The In_Pb defect in A15 Nb3Pb (25% In) was studied in revPBE (remark: doubtful), where its density of electronic states g(E) within roughly 0.4 eV on either side of the Fermi level equals 1.159 states/eV per atom. The Ag_Ni defect in CoNi3Si8 (space group Pm-3m, no. 221) (1 in 6) was studied in DFT-PBE, where its density of electronic states g(E) within roughly 0.4 eV on either side of the Fermi level equals 0.256 states/eV per atom. The Sb_S defect (next to 3 W) in S4TaW (space group P-6m2, no. 187) (1 in 16) was studied in r²SCAN+rVV10 (remark: doubtful), where its density of electronic states g(E) within roughly 0.4 eV on either side of the Fermi level equals 0.458 states/eV per atom. Within DFT (LDA), PdPtSe2Te2 (space group Pm, no. 6) is found to have a density of electronic states g(E) within roughly 0.4 eV on either side of the Fermi level of 0.394 states/eV per atom.